DFT results

| Formula | Case | Method | Remark | Result |
|---|---|---|---|---|
| SnO2:I (P42/mnm, 2.08% of the O sublattice, [I] = 1.1×10²¹ cm⁻³) | supercell with periodic neutral dopants, lattice constants from r2SCAN for the undoped host, m site, no spin-orbit | DFT-r2SCAN | the same calculation in HSE06 missed its lab check; another form is close in energy, and other methods may prefer it | calculated doping-induced band gap change between the host-like band edges 0.176 eV |
| interstitial S in the Pd(100) subsurface | 1.6 S atoms/nm², lowest-energy site 2.15–4.3 Å below the surface | RPBE on rescaled rev-vdW-DF2 geometries | the same calculation in rev-vdW-DF2 missed its lab check on pure metals | S absorption energy relative to H2S(g) − H2(g) (negative if exothermic) 0.37 eV; energy difference ΔE with respect to S at the surface adsorption site 2.27 eV |
| monoclinic ZrO2 | (N_O–N_O) defect complex, ground-state structure at each charge state q | DD-r²SCAN | the spin is unsure; the supercell may bias an open shell's anisotropy; not checked against measurements | lowest eigenvalue of the elastic dipole tensor in charge state +2, with the Fermi level at the VBM (positive for lattice expansion) 1.9 eV; elastic dipole tensor, middle principal component, q = +2, EF at VBM, positive if the defect expands the lattice 5.1 eV; elastic dipole tensor, max. principal value (q = +2, EF at VBM, > 0 for expansion) 11.3 eV |
| reaction Ni(iPr-amd)2(g) + AlH(CH3)2(g) → NiAl(s) + HiPr-amd(g) + CH3CHCH2(g) + CH3CCH(g) + CH3CN(g) + HCN(g) + 5/2 H2(g) + CH4(g) | HiPr-amd: N,N'-diisopropylacetamidine, iPr-amd: N,N'-diisopropylacetamidinate | RPBE//rev-vdW-DF2 | this method missed its lab check, putting depositions too far uphill | reaction energy from total electronic energies 1.32 eV; ΔrG at 200 °C, pi = 1 bar for every gas -3.97 eV; ΔrG at 300 °C, pi = 1 bar for every gas -4.91 eV; ΔrG at 400 °C, pi = 1 bar for every gas -5.86 eV |